First-principles data

trigonal La3LuO9Sc2 (P3m1), (0001) plane strained biaxially by -3%, remaining dimensions unchanged by HSE06 -> theoretical band gap 4.5 eV
tetragonal Cu2FeZn (P4/mmm) by MACE-MPA-0 (machine-learned potential) -> V/N 13 Å^3/atom